When the gas-phase reaction S(NMe2)2 → S(NMe2) + NMe2 is calculated with a collision-limit estimate on CCSD(T)//PBE0-D3(BJ) (remark: not checked against measurements), the log₁₀ of the upper-bound high-pressure-limit rate coefficient in s⁻¹ at 200 °C is -2.4, the log₁₀ of the upper-bound high-pressure-limit rate coefficient in s⁻¹ at 300 °C is 1.5 and the log₁₀ of the upper-bound high-pressure-limit rate coefficient in s⁻¹ at 400 °C is 4.2.

We ran a collision-limit estimate on CCSD(T)//PBE0-D3(BJ) on the gas-phase reaction ZrF4(py) → ZrF4 + pyridine (py: pyridine) (remark: not checked against measurements) and found that its log₁₀ of the upper-bound high-pressure-limit rate coefficient in s⁻¹ at 200 °C is 5.8, its log₁₀ of the upper-bound high-pressure-limit rate coefficient in s⁻¹ at 300 °C is 7.8 and its log₁₀ of the upper-bound high-pressure-limit rate coefficient in s⁻¹ at 400 °C is 9.3.

When the gas-phase reaction TeH(iPr) → TeH + iPr is calculated with a collision-limit estimate on ωB97M-V//PBE0-D3(BJ) (remark: not checked against measurements; spin-orbit coupling is treated only roughly), the log₁₀ of the upper-bound high-pressure-limit rate coefficient in s⁻¹ at 200 °C is -3.9, the log₁₀ of the upper-bound high-pressure-limit rate coefficient in s⁻¹ at 300 °C is -0.2 and the log₁₀ of the upper-bound high-pressure-limit rate coefficient in s⁻¹ at 400 °C is 2.5.

We ran a collision-limit estimate on ωB97M(2)//PBE0-D3(BJ) on the gas-phase reaction NbO(NEt2)3 → NbO(NEt2)2 + NEt2 (remark: not checked against measurements) and found that its log₁₀ of the upper-bound high-pressure-limit rate coefficient in s⁻¹ at 200 °C is -18.8, its log₁₀ of the upper-bound high-pressure-limit rate coefficient in s⁻¹ at 300 °C is -11.9 and its log₁₀ of the upper-bound high-pressure-limit rate coefficient in s⁻¹ at 400 °C is -7.1.

We ran a collision-limit estimate on r2SCAN-D4//PBE0-D3(BJ) on the gas-phase reaction SnMe3Cl → SnMe2Cl + Me (remark: not checked against measurements) and found that its log₁₀ of the upper-bound high-pressure-limit rate coefficient in s⁻¹ at 200 °C is -10.2, its log₁₀ of the upper-bound high-pressure-limit rate coefficient in s⁻¹ at 300 °C is -5.1 and its log₁₀ of the upper-bound high-pressure-limit rate coefficient in s⁻¹ at 400 °C is -1.6.

We ran a collision-limit estimate on ωB97M-V//PBE0-D3(BJ) on the gas-phase reaction Bi(SMe)3 → Bi(SMe)2 + SMe (remark: not checked against measurements) and found that its log₁₀ of the upper-bound high-pressure-limit rate coefficient in s⁻¹ at 200 °C is -4.0, its log₁₀ of the upper-bound high-pressure-limit rate coefficient in s⁻¹ at 300 °C is 0.0 and its log₁₀ of the upper-bound high-pressure-limit rate coefficient in s⁻¹ at 400 °C is 2.8.

We ran a collision-limit estimate on r2SCAN-D4//PBE0-D3(BJ) on the gas-phase reaction Ti(C5Me5)F3 → Ti(C5Me5)F2 + F (remark: not checked against measurements) and found that its log₁₀ of the upper-bound high-pressure-limit rate coefficient in s⁻¹ at 200 °C is -44.8, its log₁₀ of the upper-bound high-pressure-limit rate coefficient in s⁻¹ at 300 °C is -34.0 and its log₁₀ of the upper-bound high-pressure-limit rate coefficient in s⁻¹ at 400 °C is -26.4.

We ran a collision-limit estimate on ωB97M-V//PBE0-D3(BJ) on the gas-phase reaction Si(NMe2)2(OH)2 → Si(NMe2)(OH)2 + NMe2 (remark: not checked against measurements) and found that its log₁₀ of the upper-bound high-pressure-limit rate coefficient in s⁻¹ at 200 °C is -26.8, its log₁₀ of the upper-bound high-pressure-limit rate coefficient in s⁻¹ at 300 °C is -18.7 and its log₁₀ of the upper-bound high-pressure-limit rate coefficient in s⁻¹ at 400 °C is -12.9.

We ran a collision-limit estimate on ωB97M(2)//PBE0-D3(BJ) on the gas-phase reaction MgClBr → MgCl + Br (remark: not checked against measurements) and found that its log₁₀ of the upper-bound high-pressure-limit rate coefficient in s⁻¹ at 200 °C is -26.7, its log₁₀ of the upper-bound high-pressure-limit rate coefficient in s⁻¹ at 300 °C is -19.2 and its log₁₀ of the upper-bound high-pressure-limit rate coefficient in s⁻¹ at 400 °C is -14.0.

When the gas-phase reaction [GaH2Br]2 → 2 GaH2Br is calculated with a collision-limit estimate on PBE0-D3(BJ) (remark: not checked against measurements), the log₁₀ of the upper-bound high-pressure-limit rate coefficient in s⁻¹ at 200 °C is 6.5, the log₁₀ of the upper-bound high-pressure-limit rate coefficient in s⁻¹ at 300 °C is 8.4 and the log₁₀ of the upper-bound high-pressure-limit rate coefficient in s⁻¹ at 400 °C is 9.8.

When the gas-phase reaction PbH2 → PbH + H is calculated with a collision-limit estimate on ωB97M-V//PBE0-D3(BJ) (remark: not checked against measurements; spin-orbit coupling is treated only roughly), the log₁₀ of the upper-bound high-pressure-limit rate coefficient in s⁻¹ at 200 °C is -7.4, the log₁₀ of the upper-bound high-pressure-limit rate coefficient in s⁻¹ at 300 °C is -3.4 and the log₁₀ of the upper-bound high-pressure-limit rate coefficient in s⁻¹ at 400 °C is -0.5.

When the gas-phase reaction InMe2(SiMe3) → InMe2 + SiMe3 is calculated with a collision-limit estimate on ωB97M-V//PBE0-D3(BJ) (remark: not checked against measurements), the log₁₀ of the upper-bound high-pressure-limit rate coefficient in s⁻¹ at 200 °C is -10.7, the log₁₀ of the upper-bound high-pressure-limit rate coefficient in s⁻¹ at 300 °C is -5.6 and the log₁₀ of the upper-bound high-pressure-limit rate coefficient in s⁻¹ at 400 °C is -2.1.

We ran a collision-limit estimate on CCSD(T)//PBE0-D3(BJ) on the gas-phase reaction HfCl2(OH)2 → HfCl2(OH) + OH (remark: not checked against measurements) and found that its log₁₀ of the upper-bound high-pressure-limit rate coefficient in s⁻¹ at 200 °C is -44.0, its log₁₀ of the upper-bound high-pressure-limit rate coefficient in s⁻¹ at 300 °C is -33.3 and its log₁₀ of the upper-bound high-pressure-limit rate coefficient in s⁻¹ at 400 °C is -25.8.

When the gas-phase reaction ZrCl4(NH2Me) → ZrCl4 + MeNH2 is calculated with a collision-limit estimate on CCSD(T)//PBE0-D3(BJ) (remark: not checked against measurements), the log₁₀ of the upper-bound high-pressure-limit rate coefficient in s⁻¹ at 200 °C is 5.9, the log₁₀ of the upper-bound high-pressure-limit rate coefficient in s⁻¹ at 300 °C is 7.9 and the log₁₀ of the upper-bound high-pressure-limit rate coefficient in s⁻¹ at 400 °C is 9.3.

When the gas-phase reaction AsMe2(OH) → AsMe2 + OH is calculated with a collision-limit estimate on r2SCAN-D4//PBE0-D3(BJ) (remark: not checked against measurements), the log₁₀ of the upper-bound high-pressure-limit rate coefficient in s⁻¹ at 200 °C is -19.7, the log₁₀ of the upper-bound high-pressure-limit rate coefficient in s⁻¹ at 300 °C is -13.2 and the log₁₀ of the upper-bound high-pressure-limit rate coefficient in s⁻¹ at 400 °C is -8.6.

When the gas-phase reaction AlMe2(NH2) → AlMe2 + NH2 is calculated with a collision-limit estimate on ωB97M(2)//PBE0-D3(BJ) (remark: not checked against measurements), the log₁₀ of the upper-bound high-pressure-limit rate coefficient in s⁻¹ at 200 °C is -32.7, the log₁₀ of the upper-bound high-pressure-limit rate coefficient in s⁻¹ at 300 °C is -23.8 and the log₁₀ of the upper-bound high-pressure-limit rate coefficient in s⁻¹ at 400 °C is -17.6.

We ran a collision-limit estimate on CCSD(T)//PBE0-D3(BJ) on the gas-phase reaction Se(tBu)Cl → SeCl + tBu (remark: not checked against measurements) and found that its log₁₀ of the upper-bound high-pressure-limit rate coefficient in s⁻¹ at 200 °C is -9.3, its log₁₀ of the upper-bound high-pressure-limit rate coefficient in s⁻¹ at 300 °C is -4.4 and its log₁₀ of the upper-bound high-pressure-limit rate coefficient in s⁻¹ at 400 °C is -0.9.

When the gas-phase reaction ZnMe2(NH2Me) → ZnMe2 + MeNH2 is calculated with a collision-limit estimate on r2SCAN-D4//PBE0-D3(BJ) (remark: not checked against measurements), the log₁₀ of the upper-bound high-pressure-limit rate coefficient in s⁻¹ at 200 °C is 12.9.

When the gas-phase reaction [In(NEt2)3]2 → 2 In(NEt2)3 is calculated with a collision-limit estimate on ωB97M(2)//PBE0-D3(BJ) (remark: not checked against measurements), the log₁₀ of the upper-bound high-pressure-limit rate coefficient in s⁻¹ at 200 °C is 2.8, the log₁₀ of the upper-bound high-pressure-limit rate coefficient in s⁻¹ at 300 °C is 6.2 and the log₁₀ of the upper-bound high-pressure-limit rate coefficient in s⁻¹ at 400 °C is 8.5.

When the gas-phase reaction SiF2 → SiF + F is calculated with a collision-limit estimate on r2SCAN-D4//PBE0-D3(BJ) (remark: not checked against measurements), the log₁₀ of the upper-bound high-pressure-limit rate coefficient in s⁻¹ at 200 °C is -53.2, the log₁₀ of the upper-bound high-pressure-limit rate coefficient in s⁻¹ at 300 °C is -41.0 and the log₁₀ of the upper-bound high-pressure-limit rate coefficient in s⁻¹ at 400 °C is -32.5.

When the gas-phase reaction CrCl3 → CrCl2 + Cl is calculated with a collision-limit estimate on r2SCAN-D4//PBE0-D3(BJ) (remark: not checked against measurements), the log₁₀ of the upper-bound high-pressure-limit rate coefficient in s⁻¹ at 200 °C is -18.5, the log₁₀ of the upper-bound high-pressure-limit rate coefficient in s⁻¹ at 300 °C is -12.3 and the log₁₀ of the upper-bound high-pressure-limit rate coefficient in s⁻¹ at 400 °C is -8.0.

We ran a collision-limit estimate on CCSD(T)//PBE0-D3(BJ) on the gas-phase reaction MgCp(SH) → MgCp + SH (remark: not checked against measurements) and found that its log₁₀ of the upper-bound high-pressure-limit rate coefficient in s⁻¹ at 200 °C is -22.9, its log₁₀ of the upper-bound high-pressure-limit rate coefficient in s⁻¹ at 300 °C is -16.0 and its log₁₀ of the upper-bound high-pressure-limit rate coefficient in s⁻¹ at 400 °C is -11.2.

When the gas-phase reaction [AlHCl2]2 → 2 AlHCl2 is calculated with a collision-limit estimate on ωB97M-V//PBE0-D3(BJ) (remark: not checked against measurements), the log₁₀ of the upper-bound high-pressure-limit rate coefficient in s⁻¹ at 200 °C is 4.9, the log₁₀ of the upper-bound high-pressure-limit rate coefficient in s⁻¹ at 300 °C is 7.3 and the log₁₀ of the upper-bound high-pressure-limit rate coefficient in s⁻¹ at 400 °C is 8.9.

We ran a collision-limit estimate on ωB97M-V//PBE0-D3(BJ) on the gas-phase reaction InMe2(SiH3) → InMe2 + SiH3 (remark: not checked against measurements) and found that its log₁₀ of the upper-bound high-pressure-limit rate coefficient in s⁻¹ at 200 °C is -11.9, its log₁₀ of the upper-bound high-pressure-limit rate coefficient in s⁻¹ at 300 °C is -6.8 and its log₁₀ of the upper-bound high-pressure-limit rate coefficient in s⁻¹ at 400 °C is -3.2.

We ran a collision-limit estimate on ωB97M(2)//PBE0-D3(BJ) on the gas-phase reaction LaCp2(NEt2) → LaCp2 + NEt2 (remark: not checked against measurements) and found that its log₁₀ of the upper-bound high-pressure-limit rate coefficient in s⁻¹ at 200 °C is -18.8, its log₁₀ of the upper-bound high-pressure-limit rate coefficient in s⁻¹ at 300 °C is -12.2 and its log₁₀ of the upper-bound high-pressure-limit rate coefficient in s⁻¹ at 400 °C is -7.5.

When the gas-phase reaction [Y(SiH3)3]2 → 2 Y(SiH3)3 is calculated with a collision-limit estimate on ωB97M-V//PBE0-D3(BJ) (remark: not checked against measurements), the log₁₀ of the upper-bound high-pressure-limit rate coefficient in s⁻¹ at 200 °C is -16.0, the log₁₀ of the upper-bound high-pressure-limit rate coefficient in s⁻¹ at 300 °C is -9.3 and the log₁₀ of the upper-bound high-pressure-limit rate coefficient in s⁻¹ at 400 °C is -4.5.

We ran a collision-limit estimate on ωB97M(2)//PBE0-D3(BJ) on the gas-phase reaction FeF2 → FeF + F (remark: not checked against measurements; a ground state's spin is unsure) and found that its log₁₀ of the upper-bound high-pressure-limit rate coefficient in s⁻¹ at 200 °C is -43.9, its log₁₀ of the upper-bound high-pressure-limit rate coefficient in s⁻¹ at 300 °C is -33.3 and its log₁₀ of the upper-bound high-pressure-limit rate coefficient in s⁻¹ at 400 °C is -25.9.

We ran a collision-limit estimate on CCSD(T)//PBE0-D3(BJ) on the gas-phase reaction SnMe3(hfac) → SnMe3 + hfac (hfac: hexafluoroacetylacetonato) (remark: not checked against measurements) and found that its log₁₀ of the upper-bound high-pressure-limit rate coefficient in s⁻¹ at 200 °C is -19.4, its log₁₀ of the upper-bound high-pressure-limit rate coefficient in s⁻¹ at 300 °C is -12.5 and its log₁₀ of the upper-bound high-pressure-limit rate coefficient in s⁻¹ at 400 °C is -7.7.

We ran a collision-limit estimate on CCSD(T)//PBE0-D3(BJ) on the gas-phase reaction Fe(CO)4(NMe3) → Fe(CO)3(NMe3) + CO (remark: not checked against measurements; a ground state's spin is unsure; a large T1 diagnostic; the program warned about an electronic state) and found that its log₁₀ of the upper-bound high-pressure-limit rate coefficient in s⁻¹ at 200 °C is 5.2, its log₁₀ of the upper-bound high-pressure-limit rate coefficient in s⁻¹ at 300 °C is 7.7 and its log₁₀ of the upper-bound high-pressure-limit rate coefficient in s⁻¹ at 400 °C is 9.4.

We ran a collision-limit estimate on ωB97M(2)//PBE0-D3(BJ) on the gas-phase reaction Ti(MeCp)I3 → Ti(MeCp)I2 + I (remark: not checked against measurements) and found that its log₁₀ of the upper-bound high-pressure-limit rate coefficient in s⁻¹ at 200 °C is -9.0, its log₁₀ of the upper-bound high-pressure-limit rate coefficient in s⁻¹ at 300 °C is -4.4 and its log₁₀ of the upper-bound high-pressure-limit rate coefficient in s⁻¹ at 400 °C is -1.1.

When the gas-phase reaction CoCp(CO)(py) → CoCp(py) + CO (py: pyridine) is calculated with a collision-limit estimate on r2SCAN-D4//PBE0-D3(BJ) (remark: not checked against measurements; a ground state's spin is unsure), the log₁₀ of the upper-bound high-pressure-limit rate coefficient in s⁻¹ at 200 °C is 2.0, the log₁₀ of the upper-bound high-pressure-limit rate coefficient in s⁻¹ at 300 °C is 4.7 and the log₁₀ of the upper-bound high-pressure-limit rate coefficient in s⁻¹ at 400 °C is 6.5.

We ran a collision-limit estimate on r2SCAN-D4//PBE0-D3(BJ) on the gas-phase reaction CoH(CO)4 → Co(CO)4 + H (remark: not checked against measurements) and found that its log₁₀ of the upper-bound high-pressure-limit rate coefficient in s⁻¹ at 200 °C is -12.1, its log₁₀ of the upper-bound high-pressure-limit rate coefficient in s⁻¹ at 300 °C is -7.0 and its log₁₀ of the upper-bound high-pressure-limit rate coefficient in s⁻¹ at 400 °C is -3.4.